{"formula": "triclinic C18H18BNO", "sg": "P-1", "xc": "r2SCAN+rVV10 shifted to the HSE06 gap", "direct absorption onset at α = 1 μm⁻¹ [eV]": 3.59, "computed absorption edge offset above E_g [eV]": 0.01, "direct absorption onset at α = 10 μm⁻¹ [eV]": 4.59, "direct absorption coefficient at 589 nm [per μm]": 0.00, "ideal solar cell efficiency for a 0.5 μm thick absorber with direct absorption only [%]": 0.9}
{"formula": "monoclinic Br4 I2 K2 Pa1", "sg": "C2/m", "xc": "r2SCAN+rVV10 shifted to the HSE06 gap", "direct absorption onset at α = 1 μm⁻¹ [eV]": 4.45, "computed absorption edge offset above E_g [eV]": 1.20, "direct absorption onset at α = 10 μm⁻¹ [eV]": 5.47, "direct absorption coefficient at 589 nm [per μm]": 0.00, "ideal solar cell efficiency for a 0.5 μm thick absorber with direct absorption only [%]": 0.1}
{"formula": "monoclinic Cl7 Ga3 Zr1", "sg": "Cm", "xc": "r2SCAN+rVV10 shifted to the HSE06 gap", "direct absorption onset at α = 1 μm⁻¹ [eV]": 3.17, "computed absorption edge offset above E_g [eV]": 0.06, "direct absorption onset at α = 10 μm⁻¹ [eV]": 3.40, "direct absorption coefficient at 589 nm [per μm]": 0.00, "ideal solar cell efficiency for a 0.5 μm thick absorber with direct absorption only [%]": 2.9}
{"formula": "orthorhombic Al3 Ca1 O7 Y1", "sg": "Cmm2", "xc": "r2SCAN shifted to the HSE06 gap", "direct absorption onset at α = 1 μm⁻¹ [eV]": 6.21, "computed absorption edge offset above E_g [eV]": 0.27, "direct absorption onset at α = 10 μm⁻¹ [eV]": 7.00, "direct absorption coefficient at 589 nm [per μm]": 0.00, "ideal solar cell efficiency for a 0.5 μm thick absorber with direct absorption only [%]": 0.0}
{"formula": "monoclinic Cs4 O6 Rb1 Re1", "sg": "C2/m", "xc": "r2SCAN shifted to the HSE06 gap", "direct absorption onset at α = 1 μm⁻¹ [eV]": 3.92, "computed absorption edge offset above E_g [eV]": 0.36, "direct absorption onset at α = 10 μm⁻¹ [eV]": 4.14, "direct absorption coefficient at 589 nm [per μm]": 0.00, "ideal solar cell efficiency for a 0.5 μm thick absorber with direct absorption only [%]": 0.1}
{"formula": "monoclinic C4H6F4O2", "sg": "P2_1/c", "xc": "r2SCAN+rVV10 shifted to the HSE06 gap", "direct absorption onset at α = 1 μm⁻¹ [eV]": 8.07, "computed absorption edge offset above E_g [eV]": 0.15, "direct absorption onset at α = 10 μm⁻¹ [eV]": 9.85, "direct absorption coefficient at 589 nm [per μm]": 0.00, "ideal solar cell efficiency for a 0.5 μm thick absorber with direct absorption only [%]": 0.0}
{"formula": "C2H10N2O12S4Zn3", "sg": "C2/c", "xc": "r2SCAN+rVV10 shifted to the HSE06 gap", "direct absorption onset at α = 1 μm⁻¹ [eV]": 6.41, "computed absorption edge offset above E_g [eV]": 0.09, "direct absorption onset at α = 10 μm⁻¹ [eV]": 6.63, "direct absorption coefficient at 589 nm [per μm]": 0.00, "ideal solar cell efficiency for a 0.5 μm thick absorber with direct absorption only [%]": 0.0}
{"formula": "RbInVCl6", "sg": "P-31c", "xc": "r2SCAN+U+rVV10 shifted to the HSE06 gap", "direct absorption onset at α = 1 μm⁻¹ [eV]": 3.14, "computed absorption edge offset above E_g [eV]": 0.18, "direct absorption onset at α = 10 μm⁻¹ [eV]": 3.27, "direct absorption coefficient at 589 nm [per μm]": 0.00, "ideal solar cell efficiency for a 0.5 μm thick absorber with direct absorption only [%]": 2.3}
{"formula": "MnTa2(P2O7)3", "sg": "P21/c", "xc": "r2SCAN+U shifted to the HSE06 gap", "direct absorption onset at α = 1 μm⁻¹ [eV]": 2.96, "computed absorption edge offset above E_g [eV]": 0.05, "direct absorption onset at α = 10 μm⁻¹ [eV]": 5.46, "direct absorption coefficient at 589 nm [per μm]": 0.00, "ideal solar cell efficiency for a 0.5 μm thick absorber with direct absorption only [%]": 4.6}
{"formula": "CaSn2F6", "sg": "C2/c", "xc": "r2SCAN shifted to the HSE06 gap", "direct absorption onset at α = 1 μm⁻¹ [eV]": 4.58, "computed absorption edge offset above E_g [eV]": 0.09, "direct absorption onset at α = 10 μm⁻¹ [eV]": 4.70, "direct absorption coefficient at 589 nm [per μm]": 0.00, "ideal solar cell efficiency for a 0.5 μm thick absorber with direct absorption only [%]": 0.0}
{"formula": "KUSiO5(OH)", "sg": "P21", "xc": "r2SCAN shifted to the HSE06 gap", "direct absorption onset at α = 1 μm⁻¹ [eV]": 4.38, "computed absorption edge offset above E_g [eV]": 0.17, "direct absorption onset at α = 10 μm⁻¹ [eV]": 4.45, "direct absorption coefficient at 589 nm [per μm]": 0.00, "ideal solar cell efficiency for a 0.5 μm thick absorber with direct absorption only [%]": 0.0}
{"formula": "trigonal Ca5 H2 O6", "sg": "P-3m1", "xc": "r2SCAN+rVV10 shifted to the HSE06 gap", "direct absorption onset at α = 1 μm⁻¹ [eV]": 5.80, "computed absorption edge offset above E_g [eV]": 0.16, "direct absorption onset at α = 10 μm⁻¹ [eV]": 5.95, "direct absorption coefficient at 589 nm [per μm]": 0.00, "ideal solar cell efficiency for a 0.5 μm thick absorber with direct absorption only [%]": 0.0}
{"formula": "tetragonal Ag1 Al1 Cl4", "sg": "I-4", "xc": "r2SCAN+rVV10 shifted to the HSE06 gap", "direct absorption onset at α = 1 μm⁻¹ [eV]": 5.37, "computed absorption edge offset above E_g [eV]": 0.21, "direct absorption onset at α = 10 μm⁻¹ [eV]": 6.55, "direct absorption coefficient at 589 nm [per μm]": 0.00, "ideal solar cell efficiency for a 0.5 μm thick absorber with direct absorption only [%]": 0.0}
{"formula": "Na2ErPuO6", "sg": "R-3", "xc": "r2SCAN shifted to the HSE06 gap", "remark": "4f levels left out", "direct absorption onset at α = 1 μm⁻¹ [eV]": 3.29, "computed absorption edge offset above E_g [eV]": 0.06, "direct absorption onset at α = 10 μm⁻¹ [eV]": 3.39, "direct absorption coefficient at 589 nm [per μm]": 0.00, "ideal solar cell efficiency for a 0.5 μm thick absorber with direct absorption only [%]": 2.3}
{"formula": "Cs2KNp3O12", "sg": "R-3m", "xc": "r2SCAN shifted to the HSE06 gap", "direct absorption onset at α = 1 μm⁻¹ [eV]": 3.20, "computed absorption edge offset above E_g [eV]": 0.45, "direct absorption onset at α = 10 μm⁻¹ [eV]": 3.37, "direct absorption coefficient at 589 nm [per μm]": 0.00, "ideal solar cell efficiency for a 0.5 μm thick absorber with direct absorption only [%]": 3.3}
{"formula": "triclinic C5H15NO6P2", "sg": "P-1", "xc": "r2SCAN+rVV10 shifted to the HSE06 gap", "direct absorption onset at α = 1 μm⁻¹ [eV]": 8.31, "computed absorption edge offset above E_g [eV]": 0.34, "direct absorption onset at α = 10 μm⁻¹ [eV]": 8.69, "direct absorption coefficient at 589 nm [per μm]": 0.00, "ideal solar cell efficiency for a 0.5 μm thick absorber with direct absorption only [%]": 0.0}
{"formula": "RbSrInBr6", "sg": "P-31c", "xc": "r2SCAN+rVV10 shifted to the HSE06 gap", "direct absorption onset at α = 1 μm⁻¹ [eV]": 4.21, "computed absorption edge offset above E_g [eV]": 0.11, "direct absorption onset at α = 10 μm⁻¹ [eV]": 4.44, "direct absorption coefficient at 589 nm [per μm]": 0.00, "ideal solar cell efficiency for a 0.5 μm thick absorber with direct absorption only [%]": 0.0}
{"formula": "monoclinic Cl1 Er1 O4 W1", "sg": "C2/m", "xc": "r2SCAN shifted to the HSE06 gap", "remark": "4f levels left out", "direct absorption onset at α = 1 μm⁻¹ [eV]": 5.12, "computed absorption edge offset above E_g [eV]": 0.67, "direct absorption onset at α = 10 μm⁻¹ [eV]": 5.80, "direct absorption coefficient at 589 nm [per μm]": 0.00, "ideal solar cell efficiency for a 0.5 μm thick absorber with direct absorption only [%]": 0.0}
{"formula": "orthorhombic PrGaO3", "xc": "r2SCAN shifted to the HSE06 gap", "remark": "4f levels left out", "direct absorption onset at α = 1 μm⁻¹ [eV]": 5.67, "computed absorption edge offset above E_g [eV]": 0.14, "direct absorption onset at α = 10 μm⁻¹ [eV]": 6.27, "direct absorption coefficient at 589 nm [per μm]": 0.00, "ideal solar cell efficiency for a 0.5 μm thick absorber with direct absorption only [%]": 0.0}
{"formula": "tetragonal La8 O8 Se1 Te3", "sg": "P4/mmm", "xc": "r2SCAN shifted to the HSE06 gap", "direct absorption onset at α = 1 μm⁻¹ [eV]": 2.96, "computed absorption edge offset above E_g [eV]": 0.22, "direct absorption onset at α = 10 μm⁻¹ [eV]": 3.13, "direct absorption coefficient at 589 nm [per μm]": 0.00, "ideal solar cell efficiency for a 0.5 μm thick absorber with direct absorption only [%]": 4.8}
{"formula": "orthorhombic Cs1 F4 Lu1", "sg": "Cmcm", "xc": "r2SCAN shifted to the HSE06 gap", "direct absorption onset at α = 1 μm⁻¹ [eV]": 8.41, "computed absorption edge offset above E_g [eV]": 0.23, "direct absorption onset at α = 10 μm⁻¹ [eV]": 10.34, "direct absorption coefficient at 589 nm [per μm]": 0.00, "ideal solar cell efficiency for a 0.5 μm thick absorber with direct absorption only [%]": 0.0}
{"formula": "rhombohedral F6 Pd1 Si1", "sg": "R-3", "xc": "r2SCAN shifted to the HSE06 gap", "direct absorption onset at α = 1 μm⁻¹ [eV]": 4.57, "computed absorption edge offset above E_g [eV]": 0.21, "direct absorption onset at α = 10 μm⁻¹ [eV]": 4.72, "direct absorption coefficient at 589 nm [per μm]": 0.00, "ideal solar cell efficiency for a 0.5 μm thick absorber with direct absorption only [%]": 0.0}
{"formula": "Sr4CoO6", "sg": "R-3c", "xc": "r2SCAN+U shifted to the HSE06 gap", "direct absorption onset at α = 1 μm⁻¹ [eV]": 2.84, "computed absorption edge offset above E_g [eV]": 0.10, "direct absorption onset at α = 10 μm⁻¹ [eV]": 2.95, "direct absorption coefficient at 589 nm [per μm]": 0.00, "ideal solar cell efficiency for a 0.5 μm thick absorber with direct absorption only [%]": 6.4}
{"formula": "monoclinic Dy2 O6 Rb3 Tm1", "sg": "C2/m", "xc": "r2SCAN shifted to the HSE06 gap", "remark": "4f levels left out", "direct absorption onset at α = 1 μm⁻¹ [eV]": 5.28, "computed absorption edge offset above E_g [eV]": 0.18, "direct absorption onset at α = 10 μm⁻¹ [eV]": 5.58, "direct absorption coefficient at 589 nm [per μm]": 0.00, "ideal solar cell efficiency for a 0.5 μm thick absorber with direct absorption only [%]": 0.0}
{"formula": "monoclinic C11H11N3O6S", "sg": "Cc", "xc": "r2SCAN+rVV10 shifted to the HSE06 gap", "direct absorption onset at α = 1 μm⁻¹ [eV]": 2.84, "computed absorption edge offset above E_g [eV]": 0.01, "direct absorption onset at α = 10 μm⁻¹ [eV]": 3.56, "direct absorption coefficient at 589 nm [per μm]": 0.00, "ideal solar cell efficiency for a 0.5 μm thick absorber with direct absorption only [%]": 3.3}
{"formula": "K2PtCl3F", "sg": "Amm2", "xc": "r2SCAN+rVV10 shifted to the HSE06 gap", "direct absorption onset at α = 1 μm⁻¹ [eV]": 4.49, "computed absorption edge offset above E_g [eV]": 1.26, "direct absorption onset at α = 10 μm⁻¹ [eV]": 5.63, "direct absorption coefficient at 589 nm [per μm]": 0.00, "ideal solar cell efficiency for a 0.5 μm thick absorber with direct absorption only [%]": 0.2}
{"formula": "C8H10CuN4O6", "sg": "P-1", "xc": "r2SCAN+rVV10 shifted to the HSE06 gap", "direct absorption onset at α = 1 μm⁻¹ [eV]": 4.29, "computed absorption edge offset above E_g [eV]": 0.96, "direct absorption onset at α = 10 μm⁻¹ [eV]": 4.88, "direct absorption coefficient at 589 nm [per μm]": 0.00, "ideal solar cell efficiency for a 0.5 μm thick absorber with direct absorption only [%]": 0.4}
{"formula": "monoclinic F7 Hf1 Rb3", "sg": "Cm", "xc": "r2SCAN shifted to the HSE06 gap", "direct absorption onset at α = 1 μm⁻¹ [eV]": 8.46, "computed absorption edge offset above E_g [eV]": 0.41, "direct absorption onset at α = 10 μm⁻¹ [eV]": 9.74, "direct absorption coefficient at 589 nm [per μm]": 0.00, "ideal solar cell efficiency for a 0.5 μm thick absorber with direct absorption only [%]": 0.0}
{"formula": "orthorhombic C1 N1 Na1 S1", "sg": "Pnma", "xc": "r2SCAN shifted to the HSE06 gap", "direct absorption onset at α = 1 μm⁻¹ [eV]": 5.68, "computed absorption edge offset above E_g [eV]": 0.33, "direct absorption onset at α = 10 μm⁻¹ [eV]": 6.04, "direct absorption coefficient at 589 nm [per μm]": 0.00, "ideal solar cell efficiency for a 0.5 μm thick absorber with direct absorption only [%]": 0.0}
{"formula": "rhombohedral Br6 Cs2 Mg1 Mn1", "sg": "R-3m", "xc": "r2SCAN+U+rVV10 shifted to the HSE06 gap", "direct absorption onset at α = 1 μm⁻¹ [eV]": 4.96, "computed absorption edge offset above E_g [eV]": 0.75, "direct absorption onset at α = 10 μm⁻¹ [eV]": 5.32, "direct absorption coefficient at 589 nm [per μm]": 0.00, "ideal solar cell efficiency for a 0.5 μm thick absorber with direct absorption only [%]": 0.0}
{"formula": "triclinic Na2 Ni1 O8 Se2", "sg": "P-1", "xc": "r2SCAN+U shifted to the HSE06 gap", "direct absorption onset at α = 1 μm⁻¹ [eV]": 5.42, "computed absorption edge offset above E_g [eV]": 0.61, "direct absorption onset at α = 10 μm⁻¹ [eV]": 5.93, "direct absorption coefficient at 589 nm [per μm]": 0.00, "ideal solar cell efficiency for a 0.5 μm thick absorber with direct absorption only [%]": 0.0}
{"formula": "monoclinic Fe1 H1 Li2 O8 P2", "sg": "P2_1", "xc": "r2SCAN+U shifted to the HSE06 gap", "direct absorption onset at α = 1 μm⁻¹ [eV]": 3.96, "computed absorption edge offset above E_g [eV]": 0.05, "direct absorption onset at α = 10 μm⁻¹ [eV]": 4.06, "direct absorption coefficient at 589 nm [per μm]": 0.00, "ideal solar cell efficiency for a 0.5 μm thick absorber with direct absorption only [%]": 0.0}